First-principles data

Crystal & Case & Method & Remark & Result \\
\hline
non-crystalline In-Zn oxide of metal composition In:Zn = 1:3 & Zn atom (bonded to 4 O; 2.91 Å from the defect) at an O vacancy (charge +2; the missing O was bonded to 2 In and 2 Zn; nearest metals Zn at 2.1 Å, Zn at 2.5 Å, In at 2.5 Å, Zn at 2.9 Å and In at 2.9 Å) & HSE06 on r2SCAN geometries & such values missed their lab check; a learned potential made the glass; includes a lasting rearrangement of the glass & ⁶⁷Zn quadrupole coupling constant (C_Q) -19.8 MHz \\
non-crystalline Ga-Zn oxide of metal composition Ga:Zn = 1:2 & Zn atom (bonded to 3 O; to 4 O without the defect; 2.37 Å from the defect) at an O vacancy (charge +2; the missing O was bonded to 1 Ga and 3 Zn; nearest metals Ga at 2.1 Å, Zn at 2.4 Å, Zn at 2.4 Å, Zn at 2.6 Å and Zn at 3.3 Å) & HSE06 on r2SCAN geometries & such values missed their lab check; a learned potential made the glass; includes a lasting rearrangement of the glass & ⁶⁷Zn quadrupole coupling constant (C_Q) 60.5 MHz \\
non-crystalline In-Zn oxide of metal composition In:Zn = 1:2 & Zn atom (bonded to 4 O at 1.91 to 2.06 Å), defect-free, quenched sample 4 & HSE06 on r2SCAN geometries & such values missed their lab check; a learned potential made the glass & ⁶⁷Zn quadrupole coupling constant (C_Q) 24.0 MHz \\
non-crystalline Ga-Zn oxide of metal composition Ga:Zn = 5:1 & Zn atom (bonded to 4 O at 1.93 to 2.03 Å), defect-free, quenched sample 7 & r2SCAN & such values missed their lab check; a learned potential made the glass & ⁶⁷Zn quadrupole coupling constant (C_Q) 12.8 MHz; quadrupolar asymmetry 0.20 \\
amorphous In-Ga-Zn-O (In:Ga:Zn = 3:1:1) & Zn atom (bonded to 4 O at 1.93 to 2.01 Å), defect-free, quenched sample 7 & r2SCAN & such values missed their lab check; a learned potential made the glass & ⁶⁷Zn quadrupole coupling constant (C_Q) 13.4 MHz; quadrupolar asymmetry 0.61 \\
amorphous Ga-Zn oxide (Ga:Zn = 1:1) & Zn atom (bonded to 4 O; 3.84 Å from the defect) at an O vacancy with one H 2.2 Å away (charge -1; as H on metal; the missing O was bonded to 1 Ga and 3 Zn; the metals nearest to the vacant site are Zn at 1.5 Å, Zn at 1.9 Å, Zn at 2.1 Å, Ga at 2.3 Å and Ga at 3.4 Å) & r2SCAN & such values missed their lab check; a learned potential made the glass; the structure isn't a minimum in HSE06; metals trap two of the electrons & ⁶⁷Zn quadrupole coupling constant (C_Q) 20.2 MHz; quadrupolar asymmetry 0.48 \\
amorphous In-Ga-Zn-O (In:Ga:Zn = 1:4:1) & Zn atom (bonded to 4 O; 3.44 Å from the defect) at an O vacancy with one H 3.1 Å away (charge -1; as H on metal; the missing O was bonded to 3 Ga; the metals nearest to the vacant site are Ga at 1.6 Å, Ga at 2.3 Å, Ga at 2.6 Å, Ga at 3.0 Å and Zn at 3.2 Å) & HSE06 on r2SCAN geometries & such values missed their lab check; a learned potential made the glass; it may ionize in a larger cell; metals trap two of the electrons, and in HSE06 such forms are almost never as stable as charge +1; includes a lasting rearrangement of the glass & ⁶⁷Zn quadrupole coupling constant (C_Q) 54.7 MHz \\
amorphous In-Ga-Zn-O (In:Ga:Zn = 2:1:3) & Zn atom (bonded to 4 O; to 5 O without the defect; 2.28 Å from the defect) at an O vacancy holding two H (charge +2; as one H on metal and a hydroxyl; the missing O was bonded to 3 In and 1 Zn; nearest metals In at 2.0 Å, Zn at 2.3 Å, In at 2.4 Å, In at 2.8 Å and Zn at 2.8 Å) & r2SCAN & such values missed their lab check; a learned potential made the glass & ⁶⁷Zn quadrupole coupling constant (C_Q) -19.8 MHz; quadrupolar asymmetry 0.21 \\
amorphous In-Ga-Zn-O (In:Ga:Zn = 5:1:6) & Zn atom (bonded to 5 O; to 6 O without the defect; 3.53 Å from the defect) at an O vacancy (charge +2; the missing O was bonded to 1 In, 1 Ga and 2 Zn; nearest metals Zn at 1.9 Å, Zn at 2.2 Å, Ga at 2.4 Å, In at 2.6 Å and Zn at 3.1 Å) & LAK on r2SCAN geometries & such values missed their lab check; a learned potential made the glass & ⁶⁷Zn quadrupole coupling constant (C_Q) 21.5 MHz \\
non-crystalline Ga-Zn oxide of metal composition Ga:Zn = 2:1 & Zn atom (bonded to 4 O; 3.45 Å from the defect) at interstitial H (charge +1; as a hydroxyl; nearest metals Ga at 2.3 Å, Zn at 2.5 Å, Zn at 2.5 Å, Ga at 2.9 Å and Ga at 3.1 Å) & HSE06 on r2SCAN geometries & such values missed their lab check; a learned potential made the glass & ⁶⁷Zn quadrupole coupling constant (C_Q) 5.7 MHz \\
non-crystalline In-Zn oxide of metal composition In:Zn = 2:1 & Zn atom (bonded to 5 O at 1.95 to 2.36 Å), defect-free, quenched sample 5 & HSE06 on r2SCAN geometries & such values missed their lab check; a learned potential made the glass & ⁶⁷Zn quadrupole coupling constant (C_Q) -16.6 MHz \\
amorphous In-Ga-Zn oxide (In:Ga:Zn = 1:1:2) & Zn atom (bonded to 4 O at 1.89 to 2.09 Å), defect-free, quenched sample 7 & r2SCAN & such values missed their lab check; a learned potential made the glass & ⁶⁷Zn quadrupole coupling constant (C_Q) 30.3 MHz; quadrupolar asymmetry 0.22 \\
amorphous In-Ga-Zn oxide (In:Ga:Zn = 1:3:2) & Zn atom (bonded to 4 O; 3.66 Å from the defect) at an O vacancy holding one H (charge -1; as H on metal; the missing O was bonded to 2 Ga and 1 Zn; nearest metals Ga at 1.5 Å, Ga at 1.6 Å, Zn at 2.0 Å, Ga at 3.5 Å and Zn at 3.5 Å) & r2SCAN & such values missed their lab check; a learned potential made the glass; metals trap two of the electrons, and in HSE06 such forms are almost never as stable as charge +1 & ⁶⁷Zn quadrupole coupling constant (C_Q) -25.8 MHz; quadrupolar asymmetry 0.07 \\
amorphous In-Ga-Zn-O (In:Ga:Zn = 2:3:1) & Zn atom (bonded to 5 O; to 4 O without the defect; 2.42 Å from the defect) at interstitial H (charge -1; as a hydroxyl; nearest metals Zn at 2.3 Å, Zn at 2.4 Å, Ga at 2.5 Å, Ga at 2.6 Å and Zn at 2.7 Å) & LAK on r2SCAN geometries & such values missed their lab check; a learned potential made the glass; metals trap two of the electrons, and in HSE06 such forms are almost never as stable as charge +1 & ⁶⁷Zn quadrupole coupling constant (C_Q) -11.7 MHz \\
non-crystalline In-Zn oxide of metal composition In:Zn = 1:5 & Zn atom (bonded to 4 O; 3.97 Å from the defect) at an O vacancy (charge 0; the missing O was bonded to 1 In and 3 Zn; nearest metals Zn at 1.3 Å, Zn at 1.5 Å, Zn at 2.1 Å, In at 2.6 Å and In at 3.4 Å) & HSE06 on r2SCAN geometries & such values missed their lab check; a learned potential made the glass; includes a lasting rearrangement of the glass & ⁶⁷Zn quadrupole coupling constant (C_Q) 23.9 MHz \\
non-crystalline Ga-Zn oxide of metal composition Ga:Zn = 1:5 & Zn atom (bonded to 3 O and 1 H; to 4 O without the defect; 1.67 Å from the defect) at an O vacancy holding one H (charge +1; as H on metal; the missing O was bonded to 4 Zn; nearest metals Zn at 1.9 Å, Zn at 2.0 Å, Zn at 2.0 Å, Zn at 2.4 Å and Zn at 3.1 Å) & r2SCAN & such values missed their lab check; a learned potential made the glass & ⁶⁷Zn quadrupole coupling constant (C_Q) -18.0 MHz; quadrupolar asymmetry 0.71 \\
low-density a-InGaZnO4 (ρ = 5.24 g/cm³) & Zn atom (with a share of the trapped electrons; neighbours O at 1.92 and 2.05 Å; H at 1.81 Å; nearest metal In at 2.54 Å; 1.25 Å from the defect) at an O vacancy with one H 2.5 Å away (charge -1; as H on metal; the missing O was bonded to 1 In and 2 Zn; the metals nearest to the vacant site are Zn at 1.2 Å, In at 1.9 Å, Zn at 2.8 Å, Ga at 3.1 Å and Ga at 3.4 Å) & HSE06 on r2SCAN geometries & such values missed their lab check; a learned potential made the glass; metals trap two of the electrons, and in HSE06 such forms are almost never as stable as charge +1 & ⁶⁷Zn quadrupole coupling constant (C_Q) -17.9 MHz; quadrupolar asymmetry 0.82 \\
amorphous In-Ga-Zn oxide (In:Ga:Zn = 1:1:4) & Zn atom (bonded to 4 O; 3.61 Å from the defect) at an O vacancy with one H 2.1 Å away (charge -1; as H on metal; the missing O was bonded to 1 Ga and 2 Zn; the metals nearest to the vacant site are Ga at 1.5 Å, Zn at 1.6 Å, Zn at 1.9 Å, Ga at 3.3 Å and Zn at 3.4 Å) & LAK on r2SCAN geometries & such values missed their lab check; a learned potential made the glass; it may ionize in a larger cell; metals trap two of the electrons, and in HSE06 such forms are almost never as stable as charge +1 & ⁶⁷Zn quadrupole coupling constant (C_Q) 25.0 MHz \\
amorphous In-Ga-Zn oxide (In:Ga:Zn = 2:1:1) & Zn atom (neighbours O at 1.94, 1.97, 2.01 and 2.17 Å; H at 1.85 Å; nearest metal Zn at 2.91 Å; 1.85 Å from the defect) at an O vacancy with one H 2.6 Å away (charge -1; as H on metal; the missing O was bonded to 1 In, 1 Ga and 2 Zn; the metals nearest to the vacant site are Ga at 1.6 Å, In at 1.7 Å, Zn at 2.2 Å, Zn at 2.3 Å and Zn at 3.6 Å) & HSE06 on r2SCAN geometries & such values missed their lab check; a learned potential made the glass; metals trap two of the electrons, and in HSE06 such forms are almost never as stable as charge +1 & ⁶⁷Zn quadrupole coupling constant (C_Q) 20.9 MHz; quadrupolar asymmetry 0.81 \\
amorphous In-Ga-Zn-O (In:Ga:Zn = 2:1:2) & Zn atom (bonded to 4 O at 1.90 to 2.05 Å), defect-free, quenched sample 7 & HSE06 on r2SCAN geometries & such values missed their lab check; a learned potential made the glass; the sign means little, as η is near 1 & ⁶⁷Zn quadrupole coupling constant (C_Q) -20.3 MHz \\
amorphous In-Ga-Zn oxide (In:Ga:Zn = 1:3:6) & Zn atom (bonded to 4 O; 3.57 Å from the defect) at interstitial H (charge -1; as H on metal; nearest metals Zn at 1.6 Å, Zn at 1.9 Å, Zn at 2.7 Å, Ga at 2.9 Å and Zn at 3.3 Å) & LAK on r2SCAN geometries & such values missed their lab check; a learned potential made the glass; usually not the lowest form at this charge; includes a lasting rearrangement of the glass & ⁶⁷Zn quadrupole coupling constant (C_Q) 34.8 MHz \\
amorphous In-Ga-Zn-O (In:Ga:Zn = 5:1:3) & Zn atom (bonded to 4 O; 2.48 Å from the defect) at an O vacancy holding two H (charge +2; as one H on metal and a hydroxyl; the missing O was bonded to 2 In, 1 Ga and 1 Zn; nearest metals In at 2.2 Å, Zn at 2.2 Å, In at 2.3 Å, Ga at 2.3 Å and In at 3.4 Å) & HSE06 on r2SCAN geometries & such values missed their lab check; a learned potential made the glass; the sign means little, as η is near 1 & ⁶⁷Zn quadrupole coupling constant (C_Q) 28.6 MHz \\